formula & space group & system & method & remark & result \\
\hline
ordered Si₀.₅Sn₀.₅ & P6₃mc & - & DFT-LDA & - & lowest optical-branch frequency at the BZ center (negative for an imaginary mode) 44.20 cm⁻¹ \\
Pd₂Ni₃In₂ & C2/m & strained +3% in shear between [100] and [010] & HSEsol & - & density of states within about 0.2 eV of the Fermi energy 0.377 states/eV per atom; total energy per atom referenced to zero strain 2.422 meV/atom; σ_shear 1.952 GPa \\
NaLiCuF₆ & P3̄1c & - & PBEsol+U & doubtful: the average over energy may be far from the value at the Fermi level itself, and can even change the other way & density of states within about 0.4 eV of the Fermi energy 0.548 states/eV per atom \\
ZnAl₂HfN₄ & I4̄2m & - & DFT-LDA & - & lowest optical-branch frequency at the BZ center (negative for an imaginary mode) 171.4 cm⁻¹ \\
SrSnS₂ & R3̄m & - & r2SCAN meta-GGA & without LO-TO splitting & highest optical phonon frequency at Γ 243 cm⁻¹ \\
LaCdGa & P6₃/mmc & - & HSE06 hybrid DFT & - & lowest optical-branch frequency at the BZ center (negative for an imaginary mode) -134.1 cm⁻¹ \\
Sn₄ZnSe₂Te₃ & R3m & - & r2SCAN meta-GGA & - & atomic volume 30.2 Å³ per atom \\
InGa₂B₂Sb₅ & R3m & - & MACE-MPA-0 (machine-learned potential) & - & lowest optical-branch frequency at the BZ center (negative for an imaginary mode) 30.43 cm⁻¹ \\